| compound | case | functional | remark | Arrhenius activation energy for desorption of the gaseous product at 250 °C [eV] | log10 of the first-order rate constant for desorption of the gaseous product in s⁻¹ at 250 °C |
|---|---|---|---|---|---|
| a-SiO2 with an OH site density of 4.1 sites/nm² | reaction OH* + BuPO3H2 → O2P(OH)Bu* + H2O (BuPO3H2 = butylphosphonic acid), A = 1.45 nm², P = 10 Pa | transition-state theory on HSE06-D3(BJ)//r2SCAN+rVV10 | not checked against measurements; one patch of a glass that a learned potential made; the slab has a lower form | 0.28 | 12.9 |
| a-Al2O3 with an OH site density of 7.2 sites/nm² | reaction OH* + OctPO3H2 → C8H18O3P* + H2O (OctPO3H2 = octylphosphonic acid), A = 2.22 nm², P = 10 Pa | transition-state theory on optB88-vdW//r2SCAN+rVV10 | not checked against measurements; one patch of a glass that a learned potential made; other bonds change too; the path is probably at a poor site; the slab has a lower form; with estimated vibrations | 0.51 | 12.9 |